Calculated properties

LDA predicts that antipolar orthorhombic ZrO2 (Pbca) with 3.12% C substitution on the anion sublattice and 3.12% compensating vacancies on the O sublattice (Zr32C2O60 supercell, cell shape and volume relaxed to zero stress) (remark: not checked against measurements) has a shortest edge of the pseudocubic cell of 5.020 Å, a middle edge of the pseudocubic cell of 5.058 Å and a longest edge of the pseudocubic cell of 5.184 Å. r2SCAN+rVV10 predicts that polar o-Hf0.5Zr0.5O2 with 6.25% of the cations replaced by Sr and 3.12% of the O sites left vacant as compensation (film constrained in plane to the (111) net of the polar phase, biaxially strained by -2%, own lowest-energy orientation, alloy modeled by one Hf15Zr15Sr2O62 SQS) (remark: not checked against measurements) has a shortest edge of the pseudocubic cell of 5.021 Å, a middle edge of the pseudocubic cell of 5.091 Å and a longest edge of the pseudocubic cell of 5.234 Å. LDA gives antipolar o-Hf0.5Zr0.5O2 (Pbca) with uncompensated V_O on 3.12% of O sites (film constrained in plane to the (001) net of the polar phase, biaxially strained by -2%, own lowest-energy orientation, alloy modeled by one Hf16Zr16O62 SQS) (remark: not checked against measurements) a shortest edge of the pseudocubic cell of 4.898 Å, a middle edge of the pseudocubic cell of 5.091 Å and a longest edge of the pseudocubic cell of 5.192 Å. LDA predicts that Mg-doped tetragonal (P42/nmc) Hf0.25Zr0.75O2 with Mg on 3.12% of cation sites and compensating vacancies on 1.56% of O sites (fully relaxed Zr24Hf7MgO63 supercell, one special quasi-random structure) (remark: not checked against measurements) has a shortest edge of the pseudocubic cell of 5.023 Å, a middle edge of the pseudocubic cell of 5.023 Å and a longest edge of the pseudocubic cell of 5.095 Å. LDA predicts that polar o-HfO2 with 12.5% of the cations replaced by Sc and 3.12% of the O sites left vacant as compensation (film constrained in plane to the (001) net of the polar phase, biaxially strained by +2%, own lowest-energy orientation, alloy modeled by one Hf28Sc4O62 SQS) (remark: not checked against measurements) has a shortest edge of the pseudocubic cell of 4.920 Å, a middle edge of the pseudocubic cell of 5.086 Å and a longest edge of the pseudocubic cell of 5.257 Å. LDA predicts that the polar Pca2₁ phase of HfO2 with 12.5 cat.% Ce (film constrained in plane to the (111) net of the polar phase, biaxially strained by +2%, own lowest-energy orientation, alloy modeled by one Hf28Ce4O64 SQS) (remark: not checked against measurements) has a shortest edge of the pseudocubic cell of 5.077 Å, a middle edge of the pseudocubic cell of 5.095 Å and a longest edge of the pseudocubic cell of 5.259 Å. LDA gives Al/Ta-codoped Hf0.5Zr0.5O2 in the antipolar Pbca phase, 6.25 cation% Al and 6.25 cation% Ta (film constrained in plane to the (001) net of the polar phase, biaxially strained by -2%, own lowest-energy orientation, alloy modeled by one Hf14Zr14Al2Ta2O64 SQS) (remark: not checked against measurements) a shortest edge of the pseudocubic cell of 4.859 Å, a middle edge of the pseudocubic cell of 5.089 Å and a longest edge of the pseudocubic cell of 5.163 Å. GGA-PBEsol gives lutetium-doped ZrO2, antipolar orthorhombic phase (Pbca), 6.25% of cation sites doped, 1.56% of oxygen sites vacant as compensation (film constrained in plane to the (001) net of the polar phase, biaxially strained by 0%, own lowest-energy orientation, alloy modeled by one Zr30Lu2O63 SQS) (remark: not checked against measurements) a shortest edge of the pseudocubic cell of 5.043 Å, a middle edge of the pseudocubic cell of 5.061 Å and a longest edge of the pseudocubic cell of 5.261 Å. LDA gives Hf0.75Zr0.25O2, tetragonal, S.G. P42/nmc, 3.12% of cation sites occupied by Si (fully relaxed Hf23Zr8SiO64 supercell, one special quasi-random structure) (remark: not checked against measurements; the tetragonal cell is distorted, and is tetragonal only on average) a shortest edge of the pseudocubic cell of 5.010 Å, a middle edge of the pseudocubic cell of 5.019 Å and a longest edge of the pseudocubic cell of 5.129 Å. r2SCAN+rVV10 predicts that tetragonal ZrO2:Y,Mo (P42/nmc, 6.25% Y and 3.12% Mo relative to all cations) (fully relaxed Zr29Y2MoO64 supercell, one special quasi-random structure) (remark: not checked against measurements) has a shortest edge of the pseudocubic cell of 5.096 Å, a middle edge of the pseudocubic cell of 5.115 Å and a longest edge of the pseudocubic cell of 5.192 Å. GGA-PBEsol gives antipolar Pbca ZrO2 co-doped with 12.5% V on the cation sublattice and 6.25% N on the anion sublattice (fully relaxed Zr28V4O60N4 supercell, one special quasi-random structure) (remark: not checked against measurements) a shortest edge of the pseudocubic cell of 4.980 Å, a middle edge of the pseudocubic cell of 5.046 Å and a longest edge of the pseudocubic cell of 5.207 Å. GGA-PBEsol gives non-polar orthorhombic (Pbcn) HfO2 with Y on 3.12% of the cation sites and P on 3.12% of the cation sites (stress-free, one quasi-random Hf30YPO64 cell) (remark: not checked against measurements) a shortest edge of the pseudocubic cell of 4.911 Å, a middle edge of the pseudocubic cell of 5.168 Å and a longest edge of the pseudocubic cell of 5.723 Å. LDA gives antipolar orthorhombic (Pbca) HfO2 with Sc on 6.25% of the cation sites and compensating vacancies on 1.56% of the O sites (clamped to the polar phase's (111) plane at -1% biaxial strain, in its own lowest orientation, one quasi-random Hf30Sc2O63 cell) (remark: not checked against measurements) a shortest edge of the pseudocubic cell of 4.940 Å, a middle edge of the pseudocubic cell of 4.992 Å and a longest edge of the pseudocubic cell of 5.160 Å. HSE gives Eu-doped tetragonal (P42/nmc) HfO2 with Eu on 18.8% of cation sites and compensating vacancies on 4.69% of O sites (fully relaxed Hf26Eu6O61 supercell, one special quasi-random structure) (remark: not checked against measurements; the tetragonal cell is distorted, and is tetragonal only on average; nearer to cubic than to tetragonal) a shortest edge of the pseudocubic cell of 5.153 Å, a middle edge of the pseudocubic cell of 5.157 Å and a longest edge of the pseudocubic cell of 5.168 Å. GGA-PBEsol gives O-deficient, Ga-doped monoclinic Hf0.25Zr0.75O2 (P21/c), 12.5% of cation sites holding Ga and 3.12% of O sites empty for charge neutrality (fully relaxed Zr21Hf7Ga4O62 supercell, one special quasi-random structure) (remark: not checked against measurements) a shortest edge of the pseudocubic cell of 5.105 Å, a middle edge of the pseudocubic cell of 5.156 Å and a longest edge of the pseudocubic cell of 5.291 Å. GGA-PBEsol predicts that tetragonal HfO2:Ga,V (P42/nmc, 9.38% Ga and 9.38% V relative to all cations) (fully relaxed Hf26Ga3V3O64 supercell, one special quasi-random structure) (remark: not checked against measurements; the tetragonal cell is distorted, and is tetragonal only on average) has a shortest edge of the pseudocubic cell of 5.007 Å, a middle edge of the pseudocubic cell of 5.035 Å and a longest edge of the pseudocubic cell of 5.252 Å. r²SCAN gives yttrium-doped HfO2, antipolar orthorhombic phase (Pbca), 6.25% of cation sites doped, 1.56% of oxygen sites vacant as compensation (film constrained in plane to the (111) net of the polar phase, biaxially strained by +2%, own lowest-energy orientation, alloy modeled by one Hf30Y2O63 SQS) (remark: not checked against measurements) a shortest edge of the pseudocubic cell of 5.101 Å, a middle edge of the pseudocubic cell of 5.122 Å and a longest edge of the pseudocubic cell of 5.277 Å. HSE gives tetragonal (P42/nmc) Hf0.75Zr0.25O2 with Ga on 12.5% of the cation sites and compensating vacancies on 3.12% of the O sites (stress-free, one quasi-random Hf21Zr7Ga4O62 cell) (remark: not checked against measurements; the tetragonal cell is distorted, and is tetragonal only on average) a shortest edge of the pseudocubic cell of 5.045 Å, a middle edge of the pseudocubic cell of 5.089 Å and a longest edge of the pseudocubic cell of 5.136 Å. r2SCAN+rVV10 predicts that La/Ta-codoped ZrO2 in the antipolar Pbca phase, 6.25 cation% La and 6.25 cation% Ta (film constrained in plane to the (001) net of the polar phase, biaxially strained by 0%, own lowest-energy orientation, alloy modeled by one Zr28La2Ta2O64 SQS) (remark: not checked against measurements) has a shortest edge of the pseudocubic cell of 5.068 Å, a middle edge of the pseudocubic cell of 5.097 Å and a longest edge of the pseudocubic cell of 5.290 Å. r2SCAN+rVV10 gives lanthanum-doped HfO2, antipolar orthorhombic phase (Pbca), 6.25% of cation sites doped, 1.56% of oxygen sites vacant as compensation (film constrained in plane to the (001) net of the polar phase, biaxially strained by -3%, own lowest-energy orientation, alloy modeled by one Hf30La2O63 SQS) (remark: not checked against measurements) a shortest edge of the pseudocubic cell of 4.892 Å, a middle edge of the pseudocubic cell of 5.106 Å and a longest edge of the pseudocubic cell of 5.299 Å. GGA-PBEsol gives polar o-HfO2 with 6.25% of the cations replaced by Lu and 1.56% of the O sites left vacant as compensation (film constrained in plane to the (001) net of the polar phase, biaxially strained by 0%, own lowest-energy orientation, alloy modeled by one Hf30Lu2O63 SQS) (remark: not checked against measurements) a shortest edge of the pseudocubic cell of 5.028 Å, a middle edge of the pseudocubic cell of 5.066 Å and a longest edge of the pseudocubic cell of 5.236 Å. LDA gives monoclinic P21/c Hf0.25Zr0.75O2 doped with 3.12% Si on the cation sites (fully relaxed Zr24Hf7SiO64 supercell, one special quasi-random structure) (remark: not checked against measurements) a shortest edge of the pseudocubic cell of 5.091 Å, a middle edge of the pseudocubic cell of 5.141 Å and a longest edge of the pseudocubic cell of 5.264 Å. LDA gives cation-anion co-doped m-ZrO2 (P21/c), Sc on 6.25% of cation sites, Cl on 3.12% of anion sites (fully relaxed Zr30Sc2O62Cl2 supercell, one special quasi-random structure) (remark: not checked against measurements) a shortest edge of the pseudocubic cell of 5.094 Å, a middle edge of the pseudocubic cell of 5.205 Å and a longest edge of the pseudocubic cell of 5.221 Å. r²SCAN predicts that Ti-doped antipolar orthorhombic Pbca ZrO2 with 12.5% of the cation sites occupied by Ti (film constrained in plane to the (001) net of the polar phase, biaxially strained by -2%, own lowest-energy orientation, alloy modeled by one Zr28Ti4O64 SQS) (remark: not checked against measurements) has a shortest edge of the pseudocubic cell of 4.929 Å, a middle edge of the pseudocubic cell of 5.189 Å and a longest edge of the pseudocubic cell of 5.225 Å. r2SCAN+rVV10 predicts that yttrium-doped HfO2, antipolar orthorhombic phase (Pbca), 12.5% of cation sites doped, 3.12% of oxygen sites vacant as compensation (film constrained in plane to the (001) net of the polar phase, biaxially strained by -2%, own lowest-energy orientation, alloy modeled by one Hf28Y4O62 SQS) (remark: not checked against measurements) has a shortest edge of the pseudocubic cell of 4.956 Å, a middle edge of the pseudocubic cell of 5.139 Å and a longest edge of the pseudocubic cell of 5.269 Å. LDA gives antipolar Pbca ZrO2:Al (Al on 12.5% of cation sites, compensating O vacancies on 3.12% of O sites), adjacent cation planes normal to b of the polar phase filled with dopant in turn (Zr28Al4O62 supercell, cell shape and volume relaxed to zero stress) (remark: not checked against measurements) a shortest edge of the pseudocubic cell of 4.932 Å, a middle edge of the pseudocubic cell of 5.000 Å and a longest edge of the pseudocubic cell of 5.168 Å. HSE gives tetragonal (P42/nmc) Hf0.5Zr0.5O2 with La on 6.25% of the cation sites, Gd on 6.25% of the cation sites and compensating vacancies on 3.12% of the O sites (stress-free, one quasi-random Hf14Zr14La2Gd2O62 cell) (remark: not checked against measurements; the tetragonal cell is distorted, and is tetragonal only on average) a shortest edge of the pseudocubic cell of 5.133 Å, a middle edge of the pseudocubic cell of 5.136 Å and a longest edge of the pseudocubic cell of 5.206 Å. r2SCAN+rVV10 gives antipolar o-ZrO2 (Pbca) with uncompensated V_O on 3.12% of O sites (Zr32O62 cell, energetically most favorable orientation of this phase when held to the polar phase's (001) plane at +2% equibiaxial strain) (remark: not checked against measurements) a shortest edge of the pseudocubic cell of 4.944 Å, a middle edge of the pseudocubic cell of 5.164 Å and a longest edge of the pseudocubic cell of 5.374 Å. HSE predicts that N,Cl-codoped monoclinic ZrO2 (P21/c) with N on 1.56% and Cl on 1.56% of anion sites (Zr32O62NCl supercell, cell shape and volume relaxed to zero stress) (remark: not checked against measurements) has a shortest edge of the pseudocubic cell of 5.163 Å, a middle edge of the pseudocubic cell of 5.229 Å and a longest edge of the pseudocubic cell of 5.311 Å. GGA-PBEsol gives polar orthorhombic (Pca21) ZrO2 with Ga on 12.5% of the cation sites and compensating vacancies on 3.12% of the O sites (clamped to the polar phase's (001) plane at 0% biaxial strain, in its own lowest orientation, one quasi-random Zr28Ga4O62 cell) (remark: not checked against measurements; the best-oriented polar phase is strongly distorted) a shortest edge of the pseudocubic cell of 5.036 Å, a middle edge of the pseudocubic cell of 5.069 Å and a longest edge of the pseudocubic cell of 5.249 Å. r2SCAN+rVV10 predicts that monoclinic (P21/c) ZrO2 with Si on 3.12% of the cation sites and Sn on 3.12% of the cation sites (stress-free, one quasi-random Zr30SiSnO64 cell) (remark: not checked against measurements) has a shortest edge of the pseudocubic cell of 5.155 Å, a middle edge of the pseudocubic cell of 5.172 Å and a longest edge of the pseudocubic cell of 5.351 Å. GGA-PBEsol gives monoclinic-phase ZrO2 (P21/c) with 3.12% of anion sites occupied by Se (Zr32O62Se2 supercell, cell shape and volume relaxed to zero stress) (remark: not checked against measurements) a shortest edge of the pseudocubic cell of 5.152 Å, a middle edge of the pseudocubic cell of 5.252 Å and a longest edge of the pseudocubic cell of 5.284 Å.